Computed values

Within optB88-vdW//rev-vdW-DF2, HCHO(ads) on the mixed Sc–Si termination of ScSi(010) (unit cell edges c < a < b) (remark: the same calculation in rev-vdW-DF2 missed its lab check on binding energies) is found to have a harmonic free energy of adsorption at 10 Pa (200 °C) of -0.99 eV, a harmonic free energy of adsorption at 10 Pa (300 °C) of -0.74 eV and a harmonic free energy of adsorption at 10 Pa (400 °C) of -0.49 eV.
the reaction CH* → C* + H* on Al/Ir-terminated IrAl(110) was studied in harmonic transition-state theory on optB88-vdW//rev-vdW-DF2 (remark: the same calculation in rev-vdW-DF2 missed its lab check on barriers; the surface itself rearranges), where its log10 of the forward rate constant in s⁻¹ (200 °C) equals 0.7, its log10 of the forward rate constant in s⁻¹ (300 °C) equals 2.8, its log10 of the forward rate constant in s⁻¹ (400 °C) equals 4.3 and its log10 of the backward rate constant in s⁻¹ (300 °C, per site at unit coverages) equals 4.8.
Within r2SCAN with half a core hole, an O atom (neighbours Ga at 1.85 Å (which has 4 O), Zn at 2.01 Å (4 O), Ga at 2.09 Å (5 O), Zn at 2.21 Å (5 O); 3.75 Å from the defect) at an O vacancy (charge 0; the missing O was bonded to 2 In and 1 Zn; nearest metals In at 1.8 Å, In at 1.8 Å, Zn at 2.9 Å, Zn at 3.4 Å and Ga at 3.6 Å) in non-crystalline InGaZnO4 (1 eV broadening, energies calibrated against the measured ZnO peak) (remark: not checked against measurements; a learned potential made the glass) is found to have a peak cross-section of the O K-edge absorption (1st of 3 peaks) of 1.12 Mb, a peak cross-section of the O K-edge absorption (2nd of 3 peaks) of 1.17 Mb and a peak cross-section of the O K-edge absorption (3rd of 3 peaks) of 0.53 Mb.
B on Si's site in TiSi2 in Fddd (with a the shortest axis and c the longest) was studied in PBEsol + defect scattering theory (remark: not checked against measurements; another form has nearly the same energy), where its residual resistivity in the dilute limit (averaged over directions) equals 1.35 μΩ cm per at.%.